* ordered In<sub>0.25</sub>Ga<sub>0.75</sub>P<sub>0.25</sub>As<sub>0.75</sub> (space group Pmm2, orthorhombic): r2SCAN meta-GGA lattice constant a 4.046 Å, lattice constant b 8.080 Å, lattice constant c 5.738 Å
* Te2As2S (space group R-3m), sheet, 3 layers: HSE06+D3 electron affinity 3.9 eV
* Au<sub>5</sub>Zn<sub>4</sub>Al (space group P4/mmm, tetragonal): DFT (PBEsol) (remark: without LO-TO splitting) highest zone-center phonon frequency 252 cm⁻¹
* Co2B2O5 (space group P-1): HSE06 hybrid DFT lattice constant a 3.185 Å, lattice constant b 6.163 Å, lattice constant c 9.251 Å